Computed values

According to transition-state theory on HSE06-D3(BJ)//r2SCAN+rVV10 with a ωB97M-V cluster correction, the reaction O-H* + O-AlMe(OiPr)* → (O)2Al(OiPr)* + CH4 (later ligand exchange; following O-H* + AlMe2(OiPr) → O-AlMe(OiPr)* + CH4; the grafted Al is bonded to one O and one OH of the surface) on (101)-oriented alpha-cristobalite SiO2 with a silanol number of 4.9 OH/nm2 (all single silanols) (1.63 nm² cell) (remark: r2SCAN+rVV10 missed its lab check on barriers) has a log₁₀(k/s⁻¹) for barrier crossing at 100 °C of 1.4, a log₁₀(k/s⁻¹) for barrier crossing at 200 °C of 3.8, a log₁₀(k/s⁻¹) for barrier crossing at 300 °C of 5.3 and a log₁₀(k/s⁻¹) for barrier crossing at 400 °C of 6.4.
At the transition-state theory on rev-vdW-DF2//r2SCAN+rVV10 level, the reaction O-H* + Ti(OiPr)4 → O-Ti(OiPr)3* + iPrOH (first ligand exchange) on hydroxylated monoclinic ZrO2(-111), with 4.5 bridging OH per nm² (1.33 nm² cell) (remark: r2SCAN+rVV10 missed its lab check on barriers) shows a log10(k/s⁻¹) from the adsorbed state at 100 °C of 3.6, a log10(k/s⁻¹) from the adsorbed state at 200 °C of 5.6, a log10(k/s⁻¹) from the adsorbed state at 300 °C of 6.8 and a log10(k/s⁻¹) from the adsorbed state at 400 °C of 7.7.
At the transition-state theory on rev-vdW-DF2//r2SCAN+rVV10 level, the reaction O-H* + SiH3(NiPr2) → O-SiH3* + HNiPr2 (first ligand exchange) on hydroxylated rutile SnO2 (110) surface with terminal and bridging OH densities of 4.7 and 4.7 nm⁻² respectively (1.29 nm² cell) (remark: r2SCAN+rVV10 missed its lab check on barriers; a higher saddle may lie on the way; a lower path may exist; other bonds change too; sensitive to the slab's thickness) shows a log10(k/s⁻¹) from the adsorbed state at 100 °C of 11.5, a log10(k/s⁻¹) from the adsorbed state at 200 °C of 11.7, a log10(k/s⁻¹) from the adsorbed state at 300 °C of 11.8 and a log10(k/s⁻¹) from the adsorbed state at 400 °C of 11.9.
At the transition-state theory on r2SCAN+rVV10 level, the reaction AlMe3 → AlMe2* + Me* (dissociative adsorption) on bare TiO2(101) in the anatase structure (1.16 nm² cell) (remark: this method missed its lab check on barriers) shows a log10(k/s⁻¹) from the adsorbed state at 100 °C of 8.7, a log10(k/s⁻¹) from the adsorbed state at 200 °C of 9.7, a log10(k/s⁻¹) from the adsorbed state at 300 °C of 10.3 and a log10(k/s⁻¹) from the adsorbed state at 400 °C of 10.8.
At the transition-state theory on HSE06-D3(BJ)//r2SCAN+rVV10 level, the reaction Te(C2H5)2(g) → TeC2H5* + C2H5* (dissociative adsorption; TeC2H5 goes to the Ga atom and C2H5 to the As atom) at two bonded surface atoms (bare Ga and bare As) on clean GaAs (110) facet (1.35 nm² cell) (remark: r2SCAN+rVV10 missed its lab check on barriers) shows a log10(k/s⁻¹) from the adsorbed state at 400 °C of -1.1, a log10(k/s⁻¹) from the adsorbed state at 550 °C of 1.6 and a log10(k/s⁻¹) from the adsorbed state at 700 °C of 3.4.
At the transition-state theory on HSE06-D3(BJ)//r2SCAN+rVV10 level, the reaction SiH3Cl(g) → SiH2Cl* + H* (dissociative adsorption) at the two atoms of the upper terrace's last dimer (bare Si and bare Si) on otherwise H-covered Si(001)-2×1 with rebonded SB steps (4.73 nm² cell) (remark: r2SCAN+rVV10 missed its lab check on barriers) shows a log10(k/s⁻¹) from the adsorbed state at 800 °C of 9.7 and a log10(k/s⁻¹) from the adsorbed state at 1000 °C of 9.9.
According to transition-state theory on ωB97M-V//r2SCAN+rVV10, the ligand transfer Cl* + Hdmae → dmae* + HCl (dmae = 2-dimethylaminoethoxide), which hands dmae to a top Mg atom (originally bonded to 5 Cl) on (10-14) surface of MgCl2 (1.56 nm² cell) (remark: r2SCAN+rVV10 missed its lab check on barriers; a lower path may exist) has a log10(k/s⁻¹) from the adsorbed state at 150 °C of -3.8, a log10(k/s⁻¹) from the adsorbed state at 250 °C of -0.6 and a log10(k/s⁻¹) from the adsorbed state at 350 °C of 1.5.
At the transition-state theory on r2SCAN+rVV10 level, the etch step (*N)(*O)2SiF + HF(g) + HF(g) → (*N)(*O)SiF2 + *OH + HF(g) (HF breaking the Si-O back bond, with a second HF as the proton's relay) on amorphous Si2N2O with NH2, OH and NH surface densities of 1.7, 3.4 and 3.4 nm⁻², respectively (at the Si that starts bonded to F at 1.59, O at 1.62, O at 1.62 and N at 1.70 Å, whose 1.62 Å bond breaks, 1.18 nm² cell) (remark: this method missed its lab check on barriers; its edge-sharing tetrahedra may be unusually reactive; one patch of a glass that a learned potential made; one site of one small amorphous model; the surface is metastable, as it has a lower form) shows a log10(k/s⁻¹) for barrier crossing from the adsorbed state at 25 °C of -6.4, a log10(k/s⁻¹) for barrier crossing from the adsorbed state at 250 °C of 1.5 and a log10(k/s⁻¹) for barrier crossing from the adsorbed state at 600 °C of 5.7.
At the transition-state theory on ωB97M-V//r2SCAN+rVV10 level, the reaction AsH2C(CH3)3(g) + CH3* → AsHC(CH3)3* + CH4(g) (exchange with a surface group; the molecule's H atom bonds to the surface group's C atom, and the rest of the molecule stays on the surface) at a surface In atom on otherwise clean InAs(110) (a neighbouring As bears H, 1.57 nm² cell) (remark: not checked against measurements) shows a log10(k/s⁻¹) from the adsorbed state at 400 °C of 2.7, a log10(k/s⁻¹) from the adsorbed state at 550 °C of 4.5 and a log10(k/s⁻¹) from the adsorbed state at 700 °C of 5.7.
According to transition-state theory on r2SCAN+rVV10, the reaction B-N-H* + SiH2Cl2 → B-N-SiH2Cl* + HCl (next cycle's ligand exchange; following N-H* + BCl3 → N-BCl2* + HCl and then N-BCl2* + NH3 → N-BCl(NH2)* + HCl and then N-BCl(NH2)* + NH3 → N-B(NH2)2* + HCl; the grafted B is bonded to one NH of the surface) on NH2/NH-terminated β-Si3N4(0001) (6.0 and 6.0 nm⁻², respectively) (1.50 nm² cell) (remark: this method missed its lab check on barriers; the products lie above the transition state) has a log10(k/s⁻¹) from the adsorbed state at 300 °C of 8.6 and a log10(k/s⁻¹) from the adsorbed state at 400 °C of 9.2.
At the transition-state theory on RPBE//r2SCAN+rVV10 level, the reaction W(CO)6 → W(CO)5* + CO* (dissociative adsorption) on bare Re(0001) (1.05 nm² cell) (remark: r2SCAN+rVV10 missed its lab check on barriers; a barrierless path may exist; a higher saddle may lie on the way; a lower path may exist; the saddle may be that of another motion) shows a log10(k/s⁻¹) from the adsorbed state at 100 °C of 8.9, a log10(k/s⁻¹) from the adsorbed state at 200 °C of 9.5, a log10(k/s⁻¹) from the adsorbed state at 300 °C of 10.0 and a log10(k/s⁻¹) from the adsorbed state at 400 °C of 10.3.
At the transition-state theory on r2SCAN+rVV10 level, the reaction GeH3C4H9(g) → GeH2C4H9* + H* (dissociative adsorption; GeH2C4H9 goes to the Ge adatom and H to the Ge rest atom) at an adatom and the nearest rest atom (bare Ge and bare Ge) on clean Ge(111)-2×2 with adatoms (1.66 nm² cell) (remark: this method missed its lab check on barriers) shows a log10(k/s⁻¹) from the adsorbed state at 300 °C of 4.5, a log10(k/s⁻¹) from the adsorbed state at 400 °C of 5.7 and a log10(k/s⁻¹) from the adsorbed state at 500 °C of 6.5.
According to transition-state theory on rev-vdW-DF2//r2SCAN+rVV10, the reaction N2H4 → NHNH2* + H* (dissociative adsorption) on clean (001) facet of monoclinic WO3 (1.08 nm² cell) (remark: r2SCAN+rVV10 missed its lab check on barriers; charge probably enters the slab's conduction band, so it's sensitive to the k-mesh and method) has a log10(k/s⁻¹) from the adsorbed state at 100 °C of 1.7, a log10(k/s⁻¹) from the adsorbed state at 200 °C of 4.0, a log10(k/s⁻¹) from the adsorbed state at 300 °C of 5.6 and a log10(k/s⁻¹) from the adsorbed state at 400 °C of 6.7.
According to transition-state theory on HSE06-D3(BJ)//r2SCAN+rVV10 with a ωB97M-V cluster correction, the reaction F* + H* → HF(g) (recombinative desorption) at the two atoms of one dimer (Ge-F and Ge-H) on (2×1)-reconstructed Si(001) slab with the remaining surface sites capped by Cl atoms (2.36 nm² cell) (remark: r2SCAN+rVV10 missed its lab check on barriers) has a log₁₀(k/s⁻¹) for barrier crossing at 400 °C of -0.9, a log₁₀(k/s⁻¹) for barrier crossing at 600 °C of 2.3, a log₁₀(k/s⁻¹) for barrier crossing at 800 °C of 4.4 and a log₁₀(k/s⁻¹) for barrier crossing at 1000 °C of 5.8.
According to transition-state theory on r2SCAN+rVV10, the reaction OMe* → O* + CH3* (ligand's decomposition on a metal; following MeOH → OMe* + H) on bare Ir(111) (1.02 nm² cell) (remark: not checked against measurements) has a log10 of the rate constant in s⁻¹ from the start of the path at 100 °C of -5.7, a log10 of the rate constant in s⁻¹ from the start of the path at 200 °C of -1.7, a log10 of the rate constant in s⁻¹ from the start of the path at 300 °C of 0.9 and a log10 of the rate constant in s⁻¹ from the start of the path at 400 °C of 2.7.
At the transition-state theory on HSE06-D3(BJ)//r2SCAN+rVV10 level, the reaction O-H* + O-Si(OH)3* → (O)2Si(OH)2* + H2O (condensation; following O-H* + SiCl4 → O-SiCl3* + HCl and then O-SiCl3* + H2O → O-SiCl2(OH)* + HCl and then O-SiCl2(OH)* + H2O → O-SiCl(OH)2* + HCl and then O-SiCl(OH)2* + H2O → O-Si(OH)3* + HCl; the grafted Si is bonded to one O of the surface) on α-Al2O3(0001) hydroxylated to 15.3 bridging OH/nm² (1.37 nm² cell) (remark: not checked against measurements) shows a log₁₀(k/s⁻¹) for barrier crossing at 100 °C of -4.4, a log₁₀(k/s⁻¹) for barrier crossing at 200 °C of -0.7, a log₁₀(k/s⁻¹) for barrier crossing at 300 °C of 1.7 and a log₁₀(k/s⁻¹) for barrier crossing at 400 °C of 3.4.
At the transition-state theory on RPBE//r2SCAN+rVV10 level, the reaction O-SnMe3* + H2O → O-SnMe2(OH)* + CH4 (co-reactant's ligand exchange; following O-H* + SnMe4 → O-SnMe3* + CH4; the grafted Sn is bonded to one O of the surface) on bixbyite-structure In2O3(111) surface hydroxylated with 3.4 bridge-bonded OH per nm² (1.78 nm² cell) (remark: r2SCAN+rVV10 missed its lab check on barriers; a higher saddle may lie on the way; the barrier may be largely the molecule's release from another site) shows a log10(k/s⁻¹) from the adsorbed state at 400 °C of -3.0.
At the transition-state theory on ωB97M-V//r2SCAN+rVV10 level, the reaction O-H* + Sn(NMe2)4 → O-Sn(NMe2)3* + HNMe2 (first ligand exchange) on hydroxylated monoclinic HfO2(-111), with 2.3 terminal OH, 2.3 bridging OH and 2.3 H2O per nm² (1.31 nm² cell) (remark: r2SCAN+rVV10 missed its lab check on barriers; a barrierless path may exist; the products lie above the transition state) shows a log10(k/s⁻¹) from the adsorbed state at 100 °C of 11.6, a log10(k/s⁻¹) from the adsorbed state at 200 °C of 11.8, a log10(k/s⁻¹) from the adsorbed state at 300 °C of 12.0 and a log10(k/s⁻¹) from the adsorbed state at 400 °C of 12.1.
At the transition-state theory on r2SCAN+rVV10 level, the ligand transfer F* + In(CH3)3 → CH3* + InF(CH3)2, which hands CH3 to a top Zr atom (originally bonded to 6 F) on (100)-oriented β-ZrF4 surface (1.54 nm² cell) (remark: this method missed its lab check on barriers; a lower path may exist; the products lie above the transition state) shows a log10(k/s⁻¹) from the adsorbed state at 150 °C of 9.1, a log10(k/s⁻¹) from the adsorbed state at 250 °C of 9.6 and a log10(k/s⁻¹) from the adsorbed state at 350 °C of 10.0.
At the transition-state theory on rev-vdW-DF2//r2SCAN+rVV10 level, the reaction H* + H* → H2(g) (recombinative desorption) at two top atoms that face each other across a trough (Al-H and As-H) on otherwise clean AlAs(110) surface (1.36 nm² cell) (remark: r2SCAN+rVV10 missed its lab check on barriers) shows a log₁₀(k/s⁻¹) for barrier crossing at 400 °C of 9.5, a log₁₀(k/s⁻¹) for barrier crossing at 550 °C of 10.2 and a log₁₀(k/s⁻¹) for barrier crossing at 700 °C of 10.6.
At the transition-state theory on r2SCAN+rVV10 level, the reaction Ga(C2H5)3(g) → Ga(C2H5)2* + C2H5* (dissociative adsorption; Ga(C2H5)2 goes to the In adatom and C2H5 to the In rest atom) at an adatom and the nearest rest atom (bare In and bare In) on clean InN(0001) with a 2×2 In-adatom reconstruction (1.30 nm² cell) (remark: this method missed its lab check on barriers; a barrierless path may exist; a lower path may exist) shows a log10(k/s⁻¹) from the adsorbed state at 400 °C of 11.1, a log10(k/s⁻¹) from the adsorbed state at 550 °C of 11.4 and a log10(k/s⁻¹) from the adsorbed state at 700 °C of 11.7.
According to transition-state theory on ωB97M-V//r2SCAN+rVV10, the reaction OH* + H* → O* + H2(g) (elimination from an adsorbed fragment; the group's H leaves with the other site's H, and its O atom bonds to that site) at two neighbouring top atoms (Al-OH and Al-H) on otherwise H-terminated AlN(0001) (H on three top atoms in four, 1.00 nm² cell) (remark: not checked against measurements; the surface rearranged as it relaxed) has a log10 of the rate constant in s⁻¹ from the start of the path at 1100 °C of 9.7, a log10 of the rate constant in s⁻¹ from the start of the path at 1350 °C of 10.2 and a log10 of the rate constant in s⁻¹ from the start of the path at 1600 °C of 10.6.
According to transition-state theory on rev-vdW-DF2//r2SCAN+rVV10, the reaction InMe2* → InMe* + Me* (further dissociation; following InMe3 → InMe2* + Me*; the grafted In is bonded to one N of the surface) on bare TiN(100) (1.16 nm² cell) (remark: not checked against measurements; its electronic state is in doubt; the reference surface relaxed to a lower form) has a log10 of the rate constant in s⁻¹ at 100 °C of 11.6, a log10 of the rate constant in s⁻¹ at 200 °C of 11.8, a log10 of the rate constant in s⁻¹ at 300 °C of 11.9 and a log10 of the rate constant in s⁻¹ at 400 °C of 12.0.
According to transition-state theory on RPBE//r2SCAN+rVV10, the reaction NH3(g) → NH2* + H* (dissociative adsorption; NH2 goes to the Ga atom and H to the N atom) at two bonded surface atoms (bare Ga and bare N) on clean GaN(10-10) with one Si atom substituted at the nearest same-type surface site not bonded to the reaction site (1.32 nm² cell) (remark: r2SCAN+rVV10 missed its lab check on barriers; the adsorbed state is at another site) has a log10(k/s⁻¹) from the adsorbed state at 700 °C of 8.5, a log10(k/s⁻¹) from the adsorbed state at 900 °C of 9.3 and a log10(k/s⁻¹) from the adsorbed state at 1100 °C of 10.0.